Simulation summary

| Compound | Space group | System | Theory | Remark | Result | observed |
|---|---|---|---|---|---|---|
| TaAl12 | - | thin film exposing the (001) face, about 8 Å thick, with Ti for the outermost Al | PBE | - | computed band gap 0.0 eV | - |
| TiTaN2 | P-3m1, No. 164 | neutral V_Ti, 36-atom cell, from the pure elements | PBE | - | defect formation energy 2.6 eV | - |
| Janus PtSSe | P3m1 | sheet, 3 layers | LDA | - | cleavage energy 0.5 J/m2 | - |
| ScInN2 | Pmmn | - | PBEsol | - | elastic Debye temperature 604.7 K | - |
| BaNiS2(0 0 1) surface | P4/nmm, No. 129 | 8.8 Å film | LDA | - | surface energy 0.4 J/m2 | - |
| rhombohedral germanium(II) selenide | - | two-dimensional crystal, 3 layers | rev-vdW-DF2 | - | mean distance to the nearest neighbour 2.588 Å; height between the outermost atoms 9.182 Å; mean spacing of the layers 3.892 Å | - |
| WMoS2Te2 | P3m1, No. 156 | neutral V_W, 24-atom cell, from the pure elements | rev-vdW-DF2 | - | defect formation energy 3.2 eV | - |
| Ga4AlAs5 | Imm2, No. 44 | - | HSE06@PBE | - | computed smallest direct gap 1.394 eV | Al0.2Ga0.8As (alloy, F-43m): band gap 1.76 eV (film, low temperature, -400 mV bias, photocurrent onset) |
| Ti2N2O | Cmc21 | (110) surface, 15.6 Å film | PBE | doubtful: the cells may differ in a second way, such as a distortion that only some of them made, so their differences needn't come from the stated change | computed band gap 1.0 eV | - |
| Fe3CoPdNi(0 1 0) surface | Amm2, No. 38 | 5.3 Å film | PBEsol | - | work function 4.6 eV | - |
| Sn2SSe3 | P21/m | sheet, 2 layers | PBE+D3(BJ) | - | electron affinity 5.3 eV | - |
| NbSiC2 | P3m1 | - | SevenNet-l3i5 (machine-learned potential) | - | volume 12 Å³/atom | - |
| TaNbCo4 | F-43m | - | LDA | doubtful: the average over energy may be far from the value at the Fermi level itself, and can even change the other way | spin polarisation near the Fermi level -0.42 % | - |
| NbWS3Se | P3m1, No. 156 | neutral V_S (site 1 of 3), 24-atom cell | GFN1-xTB (tight binding) | - | density of states within about 0.4 eV of the Fermi level 0.555 states/eV per atom | - |
| Y2ScAlN4 | Cm | - | r2SCAN | - | mean electronic relative permittivity 5.844; long-wavelength refractive index (mean over directions) 2.417 | - |
| Pb5SeTe4(1 1 0) surface | I4/mmm, No. 139 | 9.6 Å film | PBEsol | - | ionization energy 4.5 eV | - |